Computed values

Crystal  System  Method  Remark  Bader charge on the reacting Hf atom in the transition state [e]  Bader charge on the reacting O atom in the transition state [e]  Bader charge on the reacting Si atom in the transition state [e]  Bader charge on the reacting H atom in the transition state [e]
clean monoclinic HfO2(-111)  reaction SiH3* → SiH2* + H* (further dissociation; following SiH3(NiPr2) → SiH3* + NiPr2*; the grafted Si is bonded to one O of the surface), in-plane supercell area of 1.31 nm²  r2SCAN+rVV10  charges from the smooth valence density  2.52  -1.52  2.87  -0.55